| Formula | Case | Functional | Remark | Result |
|---|---|---|---|---|
| monoclinic HfO2(-111) hydroxylated to 2.3 bridged and 2.3 terminal OH groups/nm² | F atom (bonded to S, and to Hf of the surface) of intact adsorbed SF6, coverage 0.76 per nm² | PBEsol ΔSCF on r2SCAN+rVV10 geometries | its lab check passed, but had no case like this; less sure, as electrons probably drifted into a level that the hole pulls down | fluorine 1s ionisation energy referred to the adsorbate-free surface's vacuum level after calibration against a single measured line 693.64 eV |
| clean RuAl(110) | F atom (bonded to Al and Ru of the surface) of reacted XeF2 (split into Xe (on Ru), F (on Al) and F (on Al and Ru)), coverage 1.00 per nm² | PBEsol ΔSCF on r2SCAN+rVV10 geometries | its lab check passed, but had no case like this; other products may be lower | F 1s core-level binding energy (CLBE, Fermi-level reference, aligned to one measured peak) 684.14 eV |
| Si4O5N2 film on the Si(001) substrate | added F atom (bonded to 1 Si at 1.58 Å; 2.9 Å into the amorphous Si4O5N2 from the interface) at a Si dangling bond (backed by two N and one O) with added F (charge 0; 2.4 Å into the amorphous Si4O5N2 from the interface) in a stack | r2SCAN ΔSCF on HSE06 geometries | atoms' shifts narrowly missed their lab check; one small model of the interface | depth of the F 1s core level below the Si valence band maximum, calibrated using one measured XPS peak 686.32 eV |
| β-Si3N4(0001) surface with 6.0 NH2 and 6.0 NH groups per nm² | F atom (in F5Mo; bonded to Mo; F-Mo 1.91 Å) of the adsorbed product of the step N-H* + MoF6 → N-MoF5* + HF, coverage 0.67 per nm² | HSE06 ΔSCF on r2SCAN+rVV10 geometries | its lab check passed, but had no case like this; the product may have lower forms; less sure, as electrons probably drifted into a level that the hole pulls down | fluorine 1s ionisation energy referred to the adsorbate-free surface's vacuum level after calibration against a single measured line 686.73 eV |
| clean AlN(10-10) | F atom (bonded to Al of the surface; F-surface Al 1.69 Å; one of 2 alike) of reacted SF6 (split into F3S (on N) and 3 × F (on Al)), coverage 1.08 per nm² | PBEsol ΔSCF on r2SCAN+rVV10 geometries | its lab check passed, but had no case like this; other products may be lower | fluorine 1s ionisation energy referred to the adsorbate-free surface's vacuum level after calibration against a single measured line 689.77 eV |
| rutile TiO2(110) fluorinated to 5.2 bridging and 5.2 terminal F atoms nm⁻² | surface F atom (bonded to 2 Ti; 0.6 Å below the surface's top heavy atom; one of 6 alike) | HSE06 ΔSCF on r2SCAN+rVV10 geometries | its lab check passed, but had no case like this; one of several forms of this termination; the surface is metastable, as it has a lower form | F 1s binding energy (referenced to the vacuum level, calibrated to one measured line) 692.44 eV |
| bare TiN(100) | F atom (bonded to Ti of the surface) of adsorbed atomic F, coverage 0.86 per nm² | RPBE ΔSCF on r2SCAN+rVV10 geometries | its lab check passed, but had no case like this | F 1s core-level binding energy (CLBE, Fermi-level reference, aligned to one measured peak) 683.96 eV |
| bare monoclinic ZrO2(-111) | F atom (bonded to C; one of 5 alike) of intact adsorbed hexafluoroacetylacetone (enol), coverage 0.75 per nm² | PBEsol ΔSCF on r2SCAN+rVV10 geometries | its lab check passed, but had no case like this; at best metastable, as a reacted form is lower | fluorine 1s ionisation energy referred to the adsorbate-free surface's vacuum level after calibration against a single measured line 693.06 eV |
| gaseous trifluoroacetylacetone (enol) (Htfac) | F atom (bonded to C; one of 3 alike), isolated molecule | PBEsol ΔSCF on r2SCAN+rVV10 geometries | - | F 1s binding energy (referenced to the vacuum level, calibrated to one measured line) 693.92 eV; F 1s XPS chemical shift referenced to the F atom bonded to H in the free HF molecule -0.39 eV |
| amorphous SiO2 with 4.1 Si-CH3 per nm² | F atom (in C4F5; bonded to C; F-C 1.30 Å) of reacted hexafluorobutadiene (split into C5H3F5 (with CH3 from the slab, with no bond to the surface) and F (on Si)), coverage 0.69 per nm² | r2SCAN ΔSCF on r2SCAN+rVV10 geometries | its lab check passed, but had no case like this; one small patch, and a learned potential made the glass; other products may be lower | fluorine 1s ionisation energy referred to the adsorbate-free surface's vacuum level after calibration against a single measured line 693.60 eV |
| clean Co(0001) surface | F atom (in F5Mo; bonded to Mo) of the adsorbed product of the step MoF6 → MoF5* + F*, coverage 1.19 per nm² | r2SCAN ΔSCF on r2SCAN+rVV10 geometries | its lab check passed, but had no case like this; the product may have lower forms | F 1s core-level binding energy (CLBE, Fermi-level reference, aligned to one measured peak) 683.12 eV |
| NiSi(010) (clean surface, Pnma indexing, b = shortest axis) | F atom (bonded to C) of intact adsorbed CF, coverage 0.89 per nm² | PBEsol ΔSCF on r2SCAN+rVV10 geometries | its lab check passed, but had no case like this; the thin slab distorts; the surface is metastable, as it has a lower form; a bond of the surface opens | F 1s core-level binding energy (CLBE, Fermi-level reference, aligned to one measured peak) 685.12 eV |